crystal, space group, theory, remark, lowest optical phonon at the zone centre (negative if imaginary) [cm⁻¹]
BaIn4Sb2, C2/m, PET-OMAD-S (machine-learned potential), -, 26.51
Hf2FeN (hafnium iron nitride), #194, DFT-HSE06, doubtful, 49.46
Zr-Fe-Zn compound Zr5FeZn4, #123, DFT-r2SCAN, -, 47.83
RbNa2Bi, Cmcm, MACE-MPA-0 (machine-learned potential), -, 22.48
Zr-Co-Ni compound ZrCoNi, #63, HISS, -, 112.6
Cu3VS4, I-42m, PET-OMAD-S (machine-learned potential), -, 67.51
Ca2 Hg1 I2 O2, #12, MACE-MPA-0+D3(BJ) (machine-learned potential), -, 60.31
Fe-Co-Pt compound Fe3CoPt2, #12, DFT-PBEsol, -, 92.98